Calculations on rhombohedral Ag₅Cu₂ in R3̄m, No. 166 with GGA-PBEsol yield a density of states within about 0.2 eV of the Fermi energy of 0.277 states/eV per atom.
Calculations on the (010) surface of TaW2Mo in Imm2 (4.5 Å film) with r²SCAN yield a density of states within about 0.2 eV of the Fermi energy of 1.157 states/eV per atom.
Calculations on the (110) surface plane of tetragonal Pt₃V₂Zn in P4/mmm, No. 123 (7.7 Å thick film) with GGA-PBEsol yield a density of states within about 0.2 eV of the Fermi energy of 1.028 states/eV per atom.
Calculations on the (110) surface plane of cubic PtRhScZn in F4̄3m, No. 216 (8.8 Å thick film) with GGA-PBEsol yield a density of states within about 0.2 eV of the Fermi energy of 0.439 states/eV per atom.